First-principles data

The reaction [C12H28NSi]* + Ru(EtCp)2 → EtCp* + [C12H28NSi]Ru(EtCp)* (Ru(EtCp)2 = bis(ethylcyclopentadienyl)ruthenium) at a full inhibitor layer of (dimethylamino)dimethyl(octyl)silane (bound by SiMe2(nOct)(NMe2) → SiC12H28N* + ½ H2; 1.9 per nm²), less one molecule per cell, on bare (0001) face of ruthenium (1.57 nm² supercell, gas pressure 10 Pa) was studied in transition-state theory on rev-vdW-DF2//r2SCAN+rVV10 (remark: not checked against measurements; a structure isn't fully relaxed; from a constrained structure, not a true saddle; the reference layer relaxed to a lower form; with estimated vibrations), where its log10(k/s⁻¹) from the adsorbed state at 250 °C equals -26.2.
Within transition-state theory on HSE06-D3(BJ)//r2SCAN+rVV10, the reaction Ru(EtCp)* + H2 → RuH* + EtCpH on β-Si3N4(0001) with 6.0 OH and 6.0 NH per nm², carrying the product of O-H* + Ru(EtCp)(dmpd) → O-Ru(EtCp)* + Hdmpd (1.50 nm² supercell, gas pressure 10 Pa) (remark: not checked against measurements; a lower path may exist; includes a rearrangement of the surface; the reference surface relaxed to a lower form; the slab has a lower form; with estimated vibrations) is found to have a log10(k/s⁻¹) from the adsorbed state at 250 °C of -2.5.